Calculations on Ca3GaN3 in P63/m with GLLB-SC yield a calculated difference between the direct and fundamental band gaps (GLLB-SC) of 0.21 eV.
With GLLB-SC, we obtain for monoclinic aluminium niobate in C2/m a calculated difference between the direct and fundamental band gaps (GLLB-SC) of 0.20 eV.
With GLLB-SC, we obtain for tetragonal Cu₂MoSe₄ in I4̄2m a calculated difference between the direct and fundamental band gaps (GLLB-SC) of 0.28 eV.
With GLLB-SC, we obtain for ZnHfO3 in R-3c a calculated difference between the direct and fundamental band gaps (GLLB-SC) of 0.02 eV.
With GLLB-SC, we obtain for cubic TiFeCoAl in F4̄3m a calculated difference between the direct and fundamental band gaps (GLLB-SC) of 0.00 eV.
With GLLB-SC, we obtain for monoclinic Cu₂CdSiSe₂S₂ in C2 a calculated difference between the direct and fundamental band gaps (GLLB-SC) of 0.00 eV.
Calculations on orthorhombic Ta₂Ni₃S₈ in Pbam with GLLB-SC yield a calculated difference between the direct and fundamental band gaps (GLLB-SC) of 0.09 eV.